CuSbSnS4 [Imma], Pb at the Sn position, substituted fraction x = 1/4 | MACE-MPA-0 (machine-learned potential) | ΔE_sub 0.48 eV
ordered Hf0.5Ti0.5TaSe4, I at the Se position (site 1 of 8) in a sheet, substituted fraction x = 1/32 | PBEsol | ΔE_sub -0.06 eV
BaCaMgAu2 [I-4m2], Ag substituting for Mg, 1 in 5 | HSE06 | ΔE_sub -0.05 eV
Sb2AsS2 [C2/m], Mo at the Sb position (3-fold site), substituted fraction x = 1/12 | HSE06 (remark: doubtful: it includes the strain energy of another functional's geometry) | ΔE_sub 1.15 eV
ordered Hg0.5Zn0.5S0.75Te0.25 [Pm], Sb at the S position (site 3 of 6), substituted fraction x = 1/12 | BEEF-vdW (remark: doubtful) | ΔE_sub 1.28 eV
β-zirconium monosilicide [Cmcm], Hf at the Zr position, substituted fraction x = 1/12 | optB88-vdW (remark: doubtful: it includes the strain energy of another functional's geometry) | ΔE_sub 0.26 eV
Al5N4As [Cm], Si at the Al position (next to 4 N), substituted fraction x = 1/15 | r2SCAN | ΔE_sub 1.78 eV
beta-yttrium disilicate [C2/m], Au at the Si position, substituted fraction x = 1/6 | r²SCAN-L (remark: doubtful: it includes the strain energy of another functional's geometry) | ΔE_sub 11.39 eV
manganese mononitride (MnN) [I4/mmm], S at the N position, substituted fraction x = 1/16 | HSE06 (remark: doubtful: it includes the strain energy of another functional's geometry) | ΔE_sub 1.11 eV
BiIn2O5 [C2/c], N at the O position (next to 2 Bi and 2 In), substituted fraction x = 1/20 | r2SCAN | ΔE_sub 3.32 eV
FeCoScSi2 [I-4m2], Os at the Fe position, substituted fraction x = 1/5 | MACE-MPA-0 (machine-learned potential) | ΔE_sub 0.07 eV
WC-type molybdenum monocarbide, Si at the C position, substituted fraction x = 1/18 | r²SCAN+SOC (remark: doubtful: it includes the strain energy of another functional's geometry) | ΔE_sub 2.79 eV
MnFe3Se4 [P-42m], Te substituting for Se, 1 in 16 | PBEsol | ΔE_sub 0.66 eV
V2PtTe6, As at the Te position (next to 1 Pt and 2 V) in a sheet, substituted fraction x = 1/18 | PET-OMat-S (machine-learned potential) | ΔE_sub 0.46 eV
CoMn7 [Fm-3m], Ga at the Co position, substituted fraction x = 1/4 | PET-OMat-S (machine-learned potential) | ΔE_sub 0.18 eV
La3GdO [Cmmm], Lu at the Gd position, substituted fraction x = 1/6 | r2SCAN | ΔE_sub 0.01 eV
SnTiSe4 [P-3m1], Ta at the Ti position, substituted fraction x = 1/6 | r²SCAN+D3(BJ)+SOC | ΔE_sub 1.16 eV
CrMnAl [I4mm], Nb substituting for Cr, 1 in 9 | PET-OMat-S (machine-learned potential) | ΔE_sub 0.65 eV
Cu2NiMo [P4mm], Pt at the Ni position, substituted fraction x = 1/8 | r²SCAN+rVV10 | ΔE_sub -0.53 eV
Sc3AlO6 [Cmc21], Cl substituting for O (site 2 of 4), 1 in 24 | SevenNet-l3i5 (machine-learned potential) | ΔE_sub 4.05 eV
anticotunnite magnesium silicide, Ge at the Si position, substituted fraction x = 1/16 | PET-OMAD-S (machine-learned potential) | ΔE_sub -0.37 eV
InAl4P3Sb2 [Cm], As substituting for P (site 3 of 3), 1 in 9 | SCAN (remark: doubtful: it includes the strain energy of another functional's geometry) | ΔE_sub 0.20 eV
D019 MoCo3 [P63/mmc], In substituting for Mo, 1 in 6 | PET-OMat-S (machine-learned potential) | ΔE_sub 1.27 eV
Zn3Cd3S5Se [P1], Li at the Zn position (site 1 of 3), substituted fraction x = 1/6 | r2SCAN | ΔE_sub 0.13 eV